Calculated properties

Within r2SCAN, Ca₃Mg₃In₂Ga in P-62m is found to have an energy of formation of -0.41 eV/atom.
Within r2SCAN+rVV10, TlTmCdCl₆ in P-31c is found to have a hole mass (in the ab plane) of 1.9 m_e and a hole mass (along c) of 0.84 m_e.
Within r2SCAN, BaLa2MgCo in P4/mmm is found to have a plasma frequency of 2.92 eV, a rms Fermi velocity of 3.72 ×10⁵ m/s, a resistivity times mean free path of 23.2 ×10⁻¹⁶ Ω m², a lowest plasma frequency of 2.91 eV, a highest plasma frequency of 2.92 eV and a resistivity times mean free path along best axis of 23.0 ×10⁻¹⁶ Ω m².
Mg₈Ag₂In in Imm2 was studied in r2SCAN, where its elastic constant (C11) equals 96.3 GPa, its elastic constant (C12) equals 22.9 GPa, its elastic constant (C13) equals 34.4 GPa, its elastic constant (C22) equals 73.9 GPa, its elastic constant (C23) equals 43.8 GPa and its elastic constant (C33) equals 67.4 GPa.
MnCo₈ in I4/mmm was studied in r2SCAN, where its calculated band gap equals 0.00 eV.
YbNiGa in Pnma was studied in r2SCAN, where its width of hyperbolic range equals 0.00 eV and its mean interband ε2 from 800 to 2500 nm equals 45.
Am(BH₄)₂ in Fdd2 was studied in r2SCAN, where its mean Bader charge (Am) equals 1.57 e, its mean Bader charge (B) equals 1.78 e and its mean Bader charge (H) equals -0.64 e.
Sc2TaRh5B2 in P4/mbm was studied in r2SCAN, where its absorption of a small sphere in water (400 to 700 nm) equals 11 μm²/μm³ and its absorption of a small sphere in water (700 to 1350 nm) equals 5.5 μm²/μm³.
Within r2SCAN, SrRh₄Sn₂ in P4₂/mnm is found to have an interband ε2 (0.5 eV) of 41, an interband ε2 (0.75 eV) of 39, an interband ε2 (1 eV) of 36, an interband ε2 (1.25 eV) of 33, an interband ε2 (1.5 eV) of 35 and an interband ε2 (2 eV) of 23.
CoAg₃Zn₄ in P4/mmm was studied in r2SCAN, where its mean Bader basin volume (Co) equals 12.7 Å³, its mean Bader basin volume (Ag) equals 17.6 Å³ and its mean Bader basin volume (Zn) equals 12.9 Å³.
Ba2PtO3 in Immm was studied in r2SCAN shifted to the HSE06 gap, where its calculated onset above band gap equals 0.65 eV, its onset of direct absorption at 10 per μm equals 3.57 eV, its direct absorption at 589 nm equals 0.31 per μm and its efficiency of an ideal solar cell 0.5 μm thick by direct absorption equals 12.9 %.
Within r2SCAN, Sr2Sb2O7 in Imma is found to have a gap slope with pressure of 52.8 meV/GPa, a calculated gap slope with log volume of -7.86 eV, a calculated least direct gap slope with log volume of -8.40 eV and a hydrostatic bulk modulus of 149 GPa.
Within r2SCAN+U, KSn2MoF8 in P-1 is found to have a hole mass (at 8° from c) of 1.3 m_e, a hole mass (at 19° from the normal to the bc plane) of 1.8 m_e and a hole mass (at 22° from b) of 9.3 m_e.
CaCoCl4 in Cmcm was studied in r2SCAN+U+rVV10, where its field gradient Vzz (Ca) equals -1.79 ×10²¹ V/m², its field gradient's asymmetry (Ca) equals 0.75, its quadrupole coupling size (Ca) equals 1.77 MHz, its highest NQR line (Ca) equals 0.357 MHz, its field gradient Vzz (Co) equals 3.99 ×10²¹ V/m² and its field gradient's asymmetry (Co) equals 0.32.
Within r2SCAN, Sc₄IrGa₃ in Pmm2 is found to have a states at the Fermi level of 0.63 per eV per atom.
NiPt₆Ga₂ in C2/m was studied in r2SCAN, where its states at the Fermi level per eV per atom of its element (Ni 3d) equals 0.83, its states at the Fermi level per eV per atom of its element (Pt 5d) equals 0.58, its states at the Fermi level per eV per atom of its element (Ga 4s) equals 0.047 and its states at the Fermi level per eV per atom of its element (Ga 4p) equals 0.21.
Within r2SCAN, Pd3Cu2As in Cmmm is found to have a unscreened plasma energy of free electrons of 4.08 eV, a least unscreened plasma energy over polarisations of 3.64 eV, a plasmonic quality −ε1/ε2 at 633 nm of 0.43, a sunlight absorbed by an opaque piece of 36 %, a daylight through a 10 nm film of 25 % and a width of hyperbolic range of 0.00 eV.
Within r2SCAN, Sr2Rh4ZnGe3 in P-4m2 is found to have a quadrupole coupling size (Zn) of 4.40 MHz and a highest NQR line (Zn) of 1.32 MHz.
BaSr₂AsN in P4/mmm was studied in r2SCAN+rVV10, where its colour CIELAB (L*) equals 62, its colour CIELAB (a*) equals 0.00, its colour CIELAB (b*) equals -1 and its colour CIELAB (C*) equals 1.
Tl₃IrCl₆ in P2₁/c was studied in r2SCAN+rVV10, where its mean Bader charge (Tl) equals 0.75 e, its mean Bader charge (Ir) equals 1.06 e and its mean Bader charge (Cl) equals -0.55 e.
Within r2SCAN, Mn₃Co₄Sb in I4/mmm is found to have a magnetisation of 1.65 T and a spin polarisation at Fermi level of 96 %.
Within r2SCAN+U, ZnCrF₅ in C2/c is found to have a magnetisation of 0.41 T.
Within r2SCAN shifted to the HSE06 gap, Rb₂K₃AtO₆ in C2/m is found to have a refractive index at 589 nm (along a) of 1.81, a refractive index at 589 nm (along b) of 1.82 and a refractive index at 589 nm (perpendicular to the ab plane) of 1.83.
Within r2SCAN, Ca₂LaMg₂In₂ in R-3m is found to have a volume of 29.8 Å³/atom.
Within r2SCAN+rVV10, Y₄Bi₂PTe in P2/m is found to have a states at the Fermi level of 0.27 per eV per atom.
K₃USn₂Se₆ in C2/m was studied in r2SCAN+rVV10, where its electron density of states mass equals 9.6 m_e, its effective density of conduction states at 300 K equals 7.4e+20 per cm³, its distance to the next conduction band of its spin equals 0.00 eV, its hole mass equals 0.96 m_e, its hole density of states mass equals 2.4 m_e and its effective density of valence states at 300 K equals 9.2e+19 per cm³.
LaIr₃Al₅ in Pnma was studied in r2SCAN, where its electrons per atom (filled shells, Al 3p) equals 2.1 and its band centre from the Fermi level (filled shells, Al 3p) equals -3.86 eV.
Within r2SCAN, NbCrPt2 in P4/mmm is found to have a states at Fermi level with spin-orbit coupling of 0.82 per eV per atom and a cohesive energy with spin-orbit coupling of 5.54 eV/atom.
Within r2SCAN+rVV10, NbMoTe₄ in C2/m is found to have a resistivity times mean free path along worst axis of 269 ×10⁻¹⁶ Ω m².
Within r2SCAN+rVV10, Y2Ag3SnTe6 in C2/m is found to have a states at the Fermi level of 0.19 per eV per atom.
LaAuAl₂ in Cmcm was studied in r2SCAN, where its bulk modulus equals 89 GPa.
La2FeSi2 in C2/m was studied in r2SCAN, where its elastic constant (C11) equals 92.2 GPa, its elastic constant (C12) equals 45.1 GPa, its elastic constant (C13) equals 35.1 GPa, its elastic constant (C22) equals 127 GPa, its elastic constant (C23) equals 30.2 GPa and its elastic constant (C33) equals 131 GPa.